The (10$\bar{1}$0) facet of Cs$_2$SrMnBr$_6$ [P$\bar{3}$m1] (6.7 Å slab) was studied in HSE, where its surface formation energy equals 0.07 J m-2.
The (100) surface of Cs2CaCl2I2 [I4/mmm] (5.4 Å film) was studied in r2SCAN+D4, where its surface formation energy equals 0.22 J m-2.
The (110) facet of ordered Ba$_{0.5}$Sr$_{0.5}$Te [P4/mmm] (6.8 Å slab) was studied in MS0, where its surface formation energy equals 0.27 J m-2.
Within HSE, the (010) facet of Rb$_2$Se$_5$ [C2/m] (21.2 Å slab) is found to have a surface formation energy of 0.21 J m-2.
Within HSE, the (010) facet of Mg$_2$RhNiSb$_2$ [Ibam] (12.4 Å slab) (remark: doubtful: it includes the strain energy of another functional's geometry) is found to have a surface formation energy of 0.66 J m-2.
The (100) facet of TaWN [P4/nmm] (4.6 Å slab) was studied in rev-vdW-DF2 (remark: doubtful: it includes the strain energy of another functional's geometry), where its surface formation energy equals 3.67 J m-2.
The (100) surface of YNbSi [I4/mmm] (7.9 Å film) was studied in vdW-DF-C09 (remark: doubtful: it includes the strain energy of another functional's geometry), where its surface formation energy equals 2.16 J m-2.
Within SOGGA, the (100) surface of MnGaAl2 [I4/mmm] (3.7 Å film) (remark: doubtful: it includes the strain energy of another functional's geometry) is found to have a surface formation energy of 1.68 J m-2.
Within r²SCAN, the (100) facet of NbSiSb [P4/nmm] (9.1 Å slab) is found to have a surface formation energy of 1.70 J m-2.
Within HSE, the (11-20) surface of HfTiV2N4 [R3m] (7.5 Å film) (remark: doubtful: it includes the strain energy of another functional's geometry) is found to have a surface formation energy of 2.17 J m-2.
Within LDA, the (010) facet of MgTe$_2$ (magnesium ditelluride) [Pnnm] (17.6 Å slab) (remark: doubtful: it includes the strain energy of another functional's geometry) is found to have a surface formation energy of 0.42 J m-2.
The (110) facet of PdCuZnAl [F$\bar{4}$3m] (4.2 Å slab) was studied in r²SCAN, where its surface formation energy equals 1.35 J m-2.
Within SevenNet-0 (machine-learned potential), the (110) facet of Sr$_2$Nb$_2$O$_7$ (strontium pyroniobate) [C2/m] (11.2 Å slab) is found to have a surface formation energy of 0.50 J m-2.
Within r2SCAN+SOC, the (0001) facet of Ti$_3$Mo$_2$ [R$\bar{3}$m] (18.3 Å slab) is found to have a surface formation energy of 2.45 J m-2.
The (100) surface of Ag2GaAl6 [C2/m] (4.2 Å film) was studied in GGA-PBEsol, where its surface formation energy equals 1.14 J m-2.
The (110) surface of CsVSe3 [C2221] (19.4 Å film) was studied in GGA-PBEsol, where its surface formation energy equals 0.13 J m-2.
The (001) facet of YbNi$_4$As$_2$ [P4$_2$/mnm] (5.5 Å slab) was studied in HSE (remark: doubtful: it includes the strain energy of another functional's geometry), where its surface formation energy equals 1.50 J m-2.
Within r²SCAN, the (11-20) surface of Ca2NH [R-3m] (10.6 Å film) is found to have a surface formation energy of 1.27 J m-2.
The (11-20) surface of In3Te2 [R-3m] (6.5 Å film) was studied in HSE (remark: doubtful: it includes the strain energy of another functional's geometry), where its surface formation energy equals 0.24 J m-2.
The (001) facet of FePdNi$_3$ [P$\bar{1}$] (10.7 Å slab) was studied in GGA-PBEsol, where its surface formation energy equals 2.94 J m-2.
Within GGA-PBEsol, the (10$\bar{1}$0) facet of Nb$_2$CrFe$_3$ [P6$_3$/mmc] (8.3 Å slab) is found to have a surface formation energy of 3.23 J m-2.
The (010) surface of Cs4IrO4 [C2/m] (6.7 Å film) was studied in r²SCAN, where its surface formation energy equals 0.38 J m-2.
Within r2SCAN+rVV10, the (110) facet of Ni$_4$Cu$_5$ [I4/mmm] (10.5 Å slab) (remark: doubtful: it includes the strain energy of another functional's geometry) is found to have a surface formation energy of 2.67 J m-2.
The (100) facet of SrRuGe$_3$ [I4mm] (11.1 Å slab) was studied in HSE (remark: doubtful: it includes the strain energy of another functional's geometry), where its surface formation energy equals 0.95 J m-2.